trigonal Nb2N [P-31m], copper impurity atoms dissolved, rich limits from the elemental reference phases or the onset of spontaneous vacancy formation, neglecting secondary compound phases / r2SCAN (remark: this method missed its lab check) / equilibrium activation energy of diffusion by Nb vacancies, from its most stable site (Nb-rich): 5.59 eV / equilibrium activation energy of diffusion by Nb vacancies, from its most stable site (N-rich): 4.01 eV